[r2SCAN] La3Pt8Ge3 in C2/m: ΔHf = -1.00 eV/atom
[r2SCAN] tetragonal MnGaGe (manganese gallium germanide) in P4/nmm: interband part of Im ε(ω) at a photon energy of 0.5 eV = 41, interband part of Im ε(ω) at a photon energy of 0.75 eV = 27, interband part of Im ε(ω) at a photon energy of 1 eV = 21, interband part of Im ε(ω) at a photon energy of 1.25 eV = 28, interband part of Im ε(ω) at a photon energy of 1.5 eV = 34, interband part of Im ε(ω) at a photon energy of 2 eV = 19
[r²SCAN+rVV10] monoclinic Ba3In4Bi2 intermetallic in C2/m: reflectance (λ = 450 nm) = 52 %, reflectance (λ = 550 nm) = 51 %, reflectance (λ = 633 nm) = 50 %, reflectance (λ = 650 nm) = 50 %
[r2SCAN] hexagonal SrAuSi (strontium gold silicide) in P-6m2: bulk modulus = 68 GPa
[r²SCAN+U] orthorhombic LiAgCo2F8 (lithium silver cobalt fluoride) in Cmmm: ΔHf = -2.16 eV/atom
[r2SCAN] tetragonal Ag2AuZn intermetallic in I4/mmm: calculated band gap Eg = 0.00 eV
[r²SCAN+rVV10] rhombohedral Na5Ce3Se8 (sodium cerium selenide) in R-3m: Ce 5d orbital occupancy per atom = 2.0, Ce 4f orbital occupancy per atom = 1.0, occupied Ce 4f band centre relative to EF = -1.01 eV, Se 4p orbital occupancy per atom = 4.7, occupied Se 4p band centre relative to EF = -2.04 eV
[r2SCAN] orthorhombic NaCu2O2 (sodium copper oxide) in Pnma: conduction-band density-of-states effective mass = 12 mₑ, CB effective density of states at 300 K = 1.1e+21 cm^-3, energy separation to the next conduction band of the same spin = 0.00 eV, effective mass (holes) = 2.5 mₑ, valence band DOS mass = 4.5 mₑ, effective density of states in the valence band at 300 K = 2.4e+20 cm^-3